Computed values

- NaMnBr<sub>2</sub>Cl (Cmcm, no. 63): r2SCAN+U+rVV10 shifted to the HSE06 gap refractive index n along [100] at λ = 589 nm 1.93, real part of the refractive index for E ∥ b at 589 nm 1.91, n (E ∥ c, λ = 589 nm) 1.88
- ErYCl<sub>3</sub> (C2/m, no. 12): r2SCAN+rVV10 shifted to the HSE06 gap real part of the refractive index for E ∥ b at 589 nm 2.45, refractive index n along [100] at λ = 589 nm 1.70, index of refraction at 589 nm for light polarized perpendicular to the ab-plane 2.66
- Bi<sub>3</sub>GaS<sub>6</sub> (Cmc2<sub>1</sub>, no. 36): r2SCAN+rVV10 shifted to the HSE06 gap refractive index n along [100] at λ = 589 nm 3.88, real part of the refractive index for E ∥ b at 589 nm 3.80, n (E ∥ c, λ = 589 nm) 3.86
- CsAtF (I4/mmm, no. 139): r2SCAN+rVV10 shifted to the HSE06 gap ordinary refractive index at 589 nm 1.79, n (E ∥ c, λ = 589 nm) 2.44